Simulation summary

DFT (LDA) gives polar orthorhombic (Pca21) HfO2 with Ce on 6.25% of the cation sites ((001) film at 0% biaxial strain, one quasi-random Hf30Ce2O64 cell, uniform polarization reversal with oxygen crossing the cation planes, through Pbcm) (remark: the same calculation in r2SCAN+rVV10 missed its lab check; real films switch at far lower fields) an E<sub>c</sub> (intrinsic, max. path slope, forward) of 19.4 MV/cm and a backward intrinsic coercive field (maximum-slope estimate from the switching path) of 19.4 MV/cm.
DFT (LDA) gives polar orthorhombic (Pca21) HfO2 with Al on 12.5% of the cation sites and Nb on 12.5% of the cation sites (stress-free, one quasi-random Hf24Al4Nb4O64 cell, uniform polarization reversal with oxygen crossing the cation planes, through Pbcm) (remark: the same calculation in r2SCAN+rVV10 missed its lab check; real films switch at far lower fields) an E<sub>c</sub> (intrinsic, max. path slope, forward) of 15.1 MV/cm and a backward intrinsic coercive field (maximum-slope estimate from the switching path) of 14.4 MV/cm.
r2SCAN+rVV10 predicts that wurtzite ZnO with a Mg cation site fraction of 25% and every dopant column along c fully occupied (stress-free, Zn36Mg12O48 cell, uniform polarization reversal through the layered hexagonal structure) (remark: this method missed its lab check; real films switch at far lower fields) has an E<sub>c</sub> (intrinsic, max. path slope, forward) of 14.6 MV/cm and a backward intrinsic coercive field (maximum-slope estimate from the switching path) of 14.6 MV/cm.
DFT (r2SCAN) gives Hf<sub>0.5</sub>Zr<sub>0.5</sub>O<sub>2</sub>:Ce (Pca2₁, Ce on 6.25% of cation sites) ((111) film at -2% biaxial strain, one quasi-random Hf15Zr15Ce2O64 cell, uniform polarization reversal with the polar and spacer layers swapping roles) (remark: the same calculation in r2SCAN+rVV10 missed its lab check; real films switch at far lower fields) an E<sub>c</sub> (intrinsic, max. path slope, forward) of 8.3 MV/cm and a backward intrinsic coercive field (maximum-slope estimate from the switching path) of 7.7 MV/cm.
r2SCAN+rVV10 predicts that polar orthorhombic (Pca21) Hf0.5Zr0.5O2 ((111) film at +1% biaxial strain, one quasi-random Hf16Zr16O64 cell, uniform polarization reversal with the polar and spacer layers swapping roles) (remark: this method missed its lab check; another path to the same state is lower; real films switch at far lower fields) has an E<sub>c</sub> (intrinsic, max. path slope, forward) of 15.5 MV/cm and a backward intrinsic coercive field (maximum-slope estimate from the switching path) of 15.4 MV/cm.
DFT-PBEsol gives polar orthorhombic HfO<sub>2</sub> (space group Pca2_1) with 12.5% of the cations replaced by Ga and 12.5% by Nb (stress-free, one quasi-random Hf24Ga4Nb4O64 cell, uniform polarization reversal through the tetragonal structure) (remark: the same calculation in r2SCAN+rVV10 missed its lab check; the tetragonal structure is distorted; real films switch at far lower fields) an E<sub>c</sub> (intrinsic, max. path slope, forward) of 6.1 MV/cm and a backward intrinsic coercive field (maximum-slope estimate from the switching path) of 18.1 MV/cm.
DFT (LDA) predicts that ZrO<sub>2</sub>:Ti (Pca2₁, Ti on 6.25% of cation sites) ((111) film at -2% biaxial strain, one quasi-random Zr30Ti2O64 cell, uniform polarization reversal with oxygen crossing the cation planes, through Pbcm) (remark: the same calculation in r2SCAN+rVV10 missed its lab check; real films switch at far lower fields) has an E<sub>c</sub> (intrinsic, max. path slope, forward) of 13.4 MV/cm and a backward intrinsic coercive field (maximum-slope estimate from the switching path) of 13.0 MV/cm.
DFT (LDA) gives orthorhombic Pca2_1 Hf<sub>0.5</sub>Zr<sub>0.5</sub>O<sub>2</sub> with Al and Ce on 6.25% and 3.12% of the cation sites and compensating V_O on 1.56% of the O sites (stress-free, one quasi-random Zr15Hf14Al2CeO63 cell, uniform polarization reversal through the tetragonal structure) (remark: the same calculation in r2SCAN+rVV10 missed its lab check; the tetragonal structure is distorted; real films switch at far lower fields) an E<sub>c</sub> (intrinsic, max. path slope, forward) of 16.8 MV/cm and a backward intrinsic coercive field (maximum-slope estimate from the switching path) of 17.3 MV/cm.